Simulation summary

crystal  space group  theory  result
Ba4Te3Se  Pmmm  r2SCAN+rVV10  gap slope with pressure -54.9 meV/GPa; calculated gap slope with log volume 1.87 eV; calculated least direct gap slope with log volume 1.87 eV; hydrostatic bulk modulus 34.1 GPa
Bi2O5Ti  Pnma  r2SCAN  gap slope with pressure -85.4 meV/GPa; calculated gap slope with log volume 4.19 eV; calculated least direct gap slope with log volume 4.08 eV; hydrostatic bulk modulus 49.1 GPa
KVO2(SeO4)·3H2O  P21  r2SCAN  gap slope with pressure 2.1 meV/GPa; calculated gap slope with log volume -0.06 eV; calculated least direct gap slope with log volume -0.09 eV; hydrostatic bulk modulus 27.7 GPa
YHfIrO6  P-31c  r2SCAN  gap slope with pressure -5.8 meV/GPa; calculated gap slope with log volume 0.91 eV; calculated least direct gap slope with log volume 0.93 eV; log moment slope with log volume 0.25; hydrostatic bulk modulus 155 GPa